crystal, symmetry, system, method, remark, result
an O vacancy near the interface of HfO2/SiO2 on Si(110), -, "0.5 Å into the amorphous SiO2 from interface 1, the upper (110) face of Si against SiO2, total charge 0, reaction: Si-Si + H2O → Si-OH + H-Si", r2SCAN, "one path at one site in one model; more than one step, with one saddle converged; only H's modes are counted; not checked against measurements", "zero-point energy correction to the forward activation energy, with hydrogen -0.186 eV; forward-barrier shift from zero-point motion with deuterium -0.131 eV; ΔE_ZPE,rev (H) -0.086 eV; ZPE correction to the reverse activation energy (D) -0.061 eV; ΔZPE of reaction for H -0.099 eV; ZPE correction to the reaction energy (D) -0.070 eV"
non-crystalline In-Ga oxide of metal composition In:Ga = 1:2, -, "O atom (bonded to 3 Ga at 1.85 to 1.90 Å), defect-free, melt-quenched sample 3", HSE06 on r²SCAN geometries, such values missed their lab check; a learned potential made the glass, nuclear quadrupole coupling constant C_Q of ¹⁷O 5.95 MHz
"bare, unpassivated (110) In0.5Ga0.5As", -, "surface Ga atom (bonded to 3 As, and to F of the adsorbate; 0.4 Å below the adsorbate-free surface's top heavy atom) beside reacted XeF2 (split into Xe (with no bond to the surface), F (on Ga) and F (on As)), coverage 0.69 × 10¹⁴ cm⁻²", PBEsol ΔSCF on r²SCAN+rVV10 geometries, "its lab check passed, but had no case like this; the alloy is an ordered stand-in; its calibration, in a metal, may not carry over; other products may be lower", "E_B(Ga 2p3/2) (adsorbate-free surface E_vac = 0, calibrated to one experimental line) 1121.49 eV"
2H-aluminum nitride, -, "sulfur–hafnium defect pair (SN–HfAl), charge +1, spin 1/2, about Cs symmetry, nucleus: Hf with 4 N at 2.03 to 2.40 Å and 1 S at 2.41 Å, part of the defect and with the most spin", r²SCAN on HSE06 geometries, -, net spin within the atom's Voronoi cell 0.499 electrons
"SiO2(101) (α-cristobalite, 4.9 single silanols/nm²)", -, "reaction In-O-H* + InMe3 → In-O-InMe2* + CH4 (next cycle's ligand exchange; following O-H* + InMe3 → O-InMe2* + CH4 and then O-InMe2* + H2O → O-InMe(OH)* + CH4 and then O-InMe(OH)* + H2O → O-In(OH)2* + CH4; the grafted In is bonded to one O and one OH of the surface), simulation cell of area 1.63 nm²", transition-state theory on RPBE//r²SCAN+rVV10, r2SCAN+rVV10 missed its lab check on barriers; the reference surface relaxed to a lower form; the starting fragment isn't quite the equation's, "log10 reaction rate (s⁻¹ per free site, from the gas, 1 Torr, 100 °C) -14.1; log10 reaction rate (s⁻¹ per free site, from the gas, 1 Torr, 200 °C) -11.3; log10 reaction rate (s⁻¹ per free site, from the gas, 1 Torr, 300 °C) -9.5; log10 reaction rate (s⁻¹ per free site, from the gas, 1 Torr, 400 °C) -8.1"
the first transition state in the aqueous cleavage of the Ge-O bond of Ge(OH)3-OGe(OH)3 (a cluster model of GeO2) by acid hydrolysis with H3O⁺, -, "2 further explicit waters, etchant at 1 mol/L, associative path; at this point: Ge-O forms", ωB97M-V/SMD//B3LYP-D4, -, Ge-O WBO (bond to leaving group) 0.72; net atomic charge of the germanium centre from intrinsic atomic orbitals 1.76 e; net atomic charge of the leaving O from IAO population analysis -0.93 e; Wiberg bond index of the forming Ge–O bond 0.20
rhombohedral bismuth selenide, R-3m, "bromine on the selenium site (BrSe), substitutional on Wyckoff letter c (multiplicity 6), bismuth coordination number 3, mean neighbour distance 2.85 Å", DD-RSH-CAM + a hydrogenic model with r²SCAN's band mass, "spin-orbit coupling matters here, and is left out; this method missed its lab check", (+/0) defect level above the top of the valence band 0.75 eV; donor ionization energy (+/0) 0.00 eV
SiH2I2 adsorbed on the (110) facet of Mo5Si3 with Si as the terminating layer, -, -, detailed balance with unit sticking on optB88-vdW//rev-vdW-DF2, "the same calculation in rev-vdW-DF2 missed its lab check on binding energies; some starts fell apart, so it may be short-lived", log10 k_des(200 °C) in s⁻¹ -2.9; log10 k_des(300 °C) in s⁻¹ 0.6; log10 k_des(400 °C) in s⁻¹ 3.0